DFT results

zinc-blende SiGe, Ag substituting for Si (AgSi), an ordered alloy, net spin 1 μB at charge 0 and 2 μB at charge -1 by DD-r2SCAN (remark: the spin is unsure; such values missed their lab check) -> vertical transition energy for radiative electron capture, initial charge state 0 0.53 eV, vertical absorption energy for exciting an electron from the defect at charge -1 to the conduction band 0.68 eV, Eem^vert (h⁺ capture, initial q = -1) 0.41 eV, vertical hole photoionization energy of the defect in charge state 0 0.57 eV
β-Si3N4(0001) with 6.0 NH2/nm² and 6.0 NH/nm², band of the twist of CH2 bonded to two C (mixed with the twist of CH2 bonded to C and Si; one mode per cell) at the reacting site after the step N-H* + Si(nPr)(OMe)3 → N-Si(nPr)(OMe)2* + MeOH, 1.5 nm² cell by r2SCAN+rVV10 (remark: such values missed their lab check in r2SCAN+rVV10; the product may have lower forms) -> harmonic vibrational frequency 1328 cm^-1, harmonic frequency of the deuterated isotopologue (D replacing H) 974 cm^-1
ZrHfO4 (space group Pc, No. 7), Sc substituting for Hf paired with Ta substituting for Hf (ScHf–TaHf), an ordered alloy, in its lowest form at each charge by r2SCAN (remark: not checked against measurements) -> trace of the relaxation volume tensor for q = -1, EF at the VBM -0.6 Å3, relaxation volume (charge state -1, electron reservoir at the CBM) -2.7 Å3
Ru(0001), with a quarter layer of O in hcp hollows (2×2), band of the umbrella of CH3 bonded to N (mixed with the antisymmetric deformation of CH3 bonded to N; 7 modes per cell) at the reacting site after the step Hf(NMe2)4 → Hf(NMe2)3* + NMe2*, 1.0 nm² cell by r2SCAN+rVV10 (remark: such values missed their lab check in r2SCAN+rVV10; the product may have lower forms) -> intensity-weighted band center in the harmonic approximation 1432 cm^-1, harmonic frequency of the deuterated isotopologue (D replacing H) 1080 cm^-1
bare θ-TaN(0001), ending in Ta, ordered monolayer of the carboxylic acid C13H26O2 (R-COOH → RCOO* + ½ H2, R = dodecyl) by r2SCAN+rVV10 on rev-vdW-DF2 geometries (remark: this kind of calculation missed its lab check; at one density or more, a carboxylate has bent over, and binds through its carbon too) -> grafting density giving the lowest per-molecule energy (of 3.84, 4.48 and 5.38) 3.84 molecules/nm²
4H polytype of SiC (P6₃mc) in which vanadium occupies 1.56% of the silicon sites (7.6×10²⁰ dopants per cm³), periodic array of neutral dopants, site beside 4 C (quasi-cubic), at the undoped r2SCAN lattice, site symmetry m, no spin-orbit coupling by LAK on r2SCAN geometries (remark: not checked against measurements; another form is close in energy, and other methods may prefer it) -> computed band center of the lowest spin-majority impurity band in the band gap, measured from the valence band maximum 1.09 eV, computed bottom of the lowest majority-spin dopant-induced band in the gap, with respect to the VBM 1.06 eV, computed E_top − E_VBM of the lowest majority-spin in-gap impurity band 1.12 eV, electron filling of the lowest-lying majority-spin impurity band within the bandgap 100 %, localisation on the V atom of the lowest majority-spin in-gap impurity band 82 %, share on V's neighbours of the lowest majority-spin impurity band in the gap 4 %
gas-phase protolysis Ir(CH2CHCHCH2)Cp + N2H4 → Ir(CH2CHCHCH2)(NH2NH) + CpH by ωB97X-D3(BJ) -> ΔS of reaction at 1 bar and 298 K 19.5 J/(mol K), reaction zero-point energy change ΔE_ZPE -4.2 kJ mol⁻¹
freestanding (-111)-oriented monoclinic Hf0.5Zr0.5O2 (P21/c) thin film with a thickness of 6 cation layers, Hf and Zr in alternate planes, with 2 H2O taken up on each face, doped with 2 Y for Hf and 1 O vacancy per 44 Å² cell, dopants in the second cation layer at the face with the higher vacuum level before doping by LDA on r2SCAN+rVV10 geometries (remark: not checked against measurements; sensitive to the arrangement of H) -> vacuum-level shift on doping at the face where the level was initially higher minus that at the face where it was initially lower -0.13 eV
IrSi (space group Pnma, No. 62), Fe at an interstitial site (Fe_i) by RPBE on r2SCAN geometries (remark: not checked against measurements) -> Fe defect formation energy (reference: elemental bulk Fe) 1.15 eV
the reaction Ni(Cp)* + H* → Ni* + CpH* on Al-terminated NiAl(100) by RPBE//rev-vdW-DF2 (remark: the saddle is only one stage's, and another may be higher; DFT didn't follow the whole path) -> Ea relative to separately adsorbed reactants 1.58 eV
ferroelectric orthorhombic HfO2, N substituting for O paired with Sc substituting for Hf (NO–ScHf), charge +3, spin 1/2, on the O site with 3 Hf at a mean 2.10 Å, about C1 symmetry, nucleus: Hf with 7 O at 2.08 to 2.30 Å, 3.05 Å from the atom with the most spin by HSE06 (remark: the electron may be partly the host's own) -> integrated spin magnetization in the atom's Voronoi volume 0.009 electrons, s-orbital spin population in the atom's PAW sphere 0.001 electrons, p-projected spin magnetization within the atom's PAW sphere 0.002 electrons, d contribution to the site's PAW-sphere spin magnetisation 0.005 electrons
adsorbate-free wurtzite-type ZnO(10-10), N atom (in H3N2; bonded to 2 H and N, and to Zn of the surface) of the adsorbed product of the step N2H4 → NHNH2* + H* (N2H4 dissociates at a bond to H), coverage 0.75 per nm² by r2SCAN ΔSCF on r2SCAN+rVV10 geometries (remark: not checked against measurements; the product may have lower forms) -> N 1s XPS chemical shift referenced to the N atom bonded to N and 2 H in the free N2H4 molecule -0.47 eV, N 1s chemical shift in the initial-state approximation, referenced to nitrogen bonded to 2 H and one N in the free N2H4 molecule 1.73 eV, N 1s BE shift due to final-state effects (ref. N bound to 2 H and N in N2H4 vapour) -2.20 eV
amorphous Ga-Zn oxide (Ga:Zn = 1:1), O atom (bonded to 3 Ga; 3.72 Å from the defect) at an O vacancy holding one H (charge +1; as H on metal; the missing O was bonded to 2 Ga and 1 Zn; nearest metals Zn at 1.9 Å, Ga at 2.0 Å, Ga at 3.1 Å, Zn at 3.3 Å and Zn at 3.5 Å) by r2SCAN (remark: such values missed their lab check; a learned potential made the glass) -> oxygen-17 quadrupolar coupling C_Q 4.58 MHz, electric field gradient asymmetry parameter 0.33
heavily cadmium-doped GaAlAs2 (P-4m2) with 12.5% aluminum-site substitution (1.4×10²¹ cm⁻³), ordered alloy, periodic array of neutral dopants, at the undoped r2SCAN lattice, no spin-orbit coupling by LAK on r2SCAN geometries (remark: not checked against measurements) -> energy of the Γ valley above the CBM (undoped) 0.142 eV, change in Γ-valley energy upon doping, measured from the conduction band edge -0.031 eV, energy of the electron valley a fraction 0.94 from Γ toward M, referenced to the CBM, undoped host 0.247 eV, doping-induced change in the separation from the CB minimum of the conduction valley at 0.94 along Γ→M 0.056 eV
InF3 surface with (01-12) orientation, ligand transfer F* + SiCl4 → Cl* + SiFCl3, which hands Cl to a top In atom (originally bonded to 6 F; already with 1 Cl in place of as many F), 1.17 nm² cell by ωB97M-V//r2SCAN+rVV10 (remark: not checked against measurements; other bonds change too) -> reaction energy before product desorption, relative to the separated reactants -0.94 eV
the reaction H2O2* → 2 OH* on Co(0001) by harmonic transition-state theory on r2SCAN+rVV10//rev-vdW-DF2 (remark: the same calculation in rev-vdW-DF2 missed its lab check on barriers; only an estimate, as no saddle converged) -> log10 kf(200 °C) in s⁻¹ 12.1, log10 kf(300 °C) in s⁻¹ 12.4, log10 kf(400 °C) in s⁻¹ 12.6, base-10 logarithm of the per-site reverse rate constant in s⁻¹ at 300 °C and unit coverages -27.3, log10 of the reactive sticking probability at 300 °C 0.0
wurtzite-type AlN with strontium substituted on 8.33% and zirconium on 8.33% of the cation sites, stress-free, one quasi-random Al40Sr4Zr4N48 cell, uniform polarization reversal through the layered hexagonal structure by PBEsol (remark: not checked against measurements) -> ferroelectric switching barrier 216.3 meV per formula unit, energy of the switched state relative to the initial state, with the dopant sites unchanged 23.6 meV per formula unit, spontaneous polarisation along c, taken as half the switched charge 122.1 μC cm⁻²
SrF2 surface with (111) orientation, reaction Sr(NH2)* + F* → Sr vacancy + SrF(NH2)(g) at a top Sr atom (originally bonded to 7 F), 1.29 nm² cell by ωB97M-V//r2SCAN+rVV10 (remark: not checked against measurements) -> energy required for desorption of the etch product 6.54 eV
amorphous Nb2O5, reaction Nb-O + NH3 → Nb-NH2 + H-O of one molecule with one Nb-O bond, at one 3.39 Å bond picked for a low transition state, with the attacked Nb bonded to 5 O, and the leaving O to 2 Nb at angles of 113° and 134° to the bond by rev-vdW-DF2 on r2SCAN+rVV10 geometries (remark: barely checked against measurements; a learned potential made the glass; other bonds change too; probably about 0.2 eV too low, to judge by coupled cluster on molecules; the search is unsure in glasses with a metal; the attacked bond doesn't fully break; counted from a lower form of the glass) -> transition-state energy relative to the gas-phase molecule and pristine glass -0.01 eV
α-cristobalite SiO2(101) surface with 4.9 single silanol groups per nm², band of the Si-O stretch of OH bonded to Si (mixed with the bend of OH bonded to Si; motion of the slab's own bonds; the lower in wavenumber of 2 such; one mode per cell) at the reacting site before the step O-Hf(C5H5)2Cl* + H2O → O-Hf(C5H5)2(OH)* + HCl (earlier: HfCp2Cl2 binds at O-H and loses Cl as HCl), 1.6 nm² cell by rev-vdW-DF2 -> mean length of the bonds involved in the stretch 1.641 Å
monoclinic ZrO2 (space group P21/c), C on O's site next to Si on Zr's site, charge +3, spin 1/2, on the O site with 3 Zr at a mean 2.09 Å, about C1 symmetry, nucleus: Zr with 7 O at 2.05 to 2.46 Å, 3.21 Å from the atom with the most spin by DD-PBE0 on HSE06 geometries -> ⁹¹Zr quadrupole coupling constant CQ -37.5 MHz, integrated spin magnetization in the atom's Voronoi volume 0.015 electrons
hexagonal BN, Be substituting for B paired with C substituting for B (BeB–CB), at the measured lattice, charge -1, spin 1/2, about Cs symmetry, nucleus: B with 3 N at 1.44 to 1.45 Å, 2.47 Å from the atom with the most spin by HSE06 -> nuclear quadrupole coupling constant of ¹¹B 3.43 MHz, asymmetry parameter η 0.03, integrated spin magnetization in the atom's Voronoi volume 0.039 electrons, s-orbital spin population in the atom's PAW sphere 0.002 electrons, p-projected spin magnetization within the atom's PAW sphere 0.021 electrons
clean Si0.25Ge0.75(001)-2×1, band of the rock of CH3 bonded to Si (mixed with the wag of SiH2 bonded to C and Si; 2 modes per cell) at the reacting site after the step SiH3CH3(g) → SiH2CH3* + H* (at the two atoms of one dimer (bare Si and bare Si)), 2.5 nm² cell by r2SCAN+rVV10 (remark: not checked against measurements; the product may have lower forms) -> IIR per cell (E ⊥ surface) 96 km/mol
missing O atom with 2 F atoms added, near the boundary of amorphous Hf0.5Zr0.5O2 on amorphous SiO2, 1.2 Å into the amorphous Hf0.5Zr0.5O2 from interface 1 by HSE06 (remark: one site in one model) -> net magnetic moment (spin only) in charge state 0 0.00 Bohr magnetons
ferroelectric TaLiO3 (space group R3c, No. 161), Pd at an interstitial site (Pd_i), with the pure elements as reservoirs by r2SCAN with HSE06 band edges (remark: a lower state may be missing; the guest may have taken a host atom's site; not checked against measurements) -> formation energy with the Fermi level at midgap 2.47 eV, stable charge state q at midgap EF 2 e
tetragonal GeO2, Co substituting for Ge (CoGe), charge -2, spin 3/2, about D2h symmetry, nucleus: O with 2 Ge at 1.81 Å and 1 Co at 2.01 Å, 2.01 Å from the atom with the most spin, mean of 4 alike by HSE06 -> p-projected spin magnetization within the atom's PAW sphere 0.030 electrons
bare W2N(001) crystallizing in the tetragonal β-Mo2N type, ordered monolayer of the amine C4H11N (R-NH2 → RNH2*, R = butyl), 5.46 molecules per nm², 1 per cell by rev-vdW-DF2 (remark: this kind of calculation missed its lab check; such tilts were far too large) -> chain tilt angle from the surface normal 19 deg
amorphous In-Ga-Zn-O (In:Ga:Zn = 4:2:3), In atom (bonded to 5 O; 3.38 Å from the defect) at an O vacancy with one H 2.2 Å away (charge -1; as H on metal; the missing O was bonded to 1 In, 1 Ga and 2 Zn; the metals nearest to the vacant site are Zn at 1.4 Å, Ga at 1.5 Å, Zn at 2.0 Å, In at 2.4 Å and Zn at 3.4 Å) by HSE06 on r2SCAN geometries (remark: such values missed their lab check, which had only other elements; a learned potential made the glass; it may ionize in a larger cell; metals trap two of the electrons, and in HSE06 such forms are almost never as stable as charge +1; the sign means little, as η is near 1) -> ¹¹⁵In quadrupole coupling C_Q (eQV_zz/h) 165 MHz
gaseous CoH(cod), name: (1,5-cyclooctadiene)hydridocobalt by ωB97M-V//ωB97X-D3(BJ) (remark: a ground state's spin is unsure) -> ground-state multiplicity 3
reaction Hf(CH3O)(MeCp)2* → Hf(MeCp)2* + CH3O* on Si-terminated HfSi(210) (axes b < c < a) by rev-vdW-DF2 (remark: this method puts whole depositions too far uphill) -> reaction energy at infinite separation of the adsorbed species 0.83 eV
hydroxylated alpha-Al2O3 (0001) surface with 15.3 bridging OH groups per square nanometre, reaction O-H* + Ga2Cl6 → O-Ga2Cl5* + HCl (first ligand exchange), 1.37 nm² cell by r2SCAN+rVV10 (remark: this method missed its lab check on barriers; a barrierless path may exist; a higher saddle may lie on the way) -> activation energy from the adsorbed state 1.20 eV, relative energy of the transition state (zero = separated reactants) -1.27 eV
PbZrO3 (space group Pbam), Fe on Zr's site, in the growth that favours it most, with chemical potentials relative to the elements of -2.59 eV for Fe and -9.04 eV for Zr by r2SCAN with HSE06 band edges (remark: not checked against measurements) -> formation energy (charge +3, Fermi level at VBM) -0.52 eV, formation energy (charge +1, Fermi level at VBM) 0.44 eV, formation energy (charge 0, Fermi level at VBM) 1.12 eV, formation energy (charge -1, Fermi level at VBM) 1.96 eV, formation energy (charge -2, Fermi level at VBM) 4.75 eV, formation energy (charge -3, Fermi level at VBM) 8.40 eV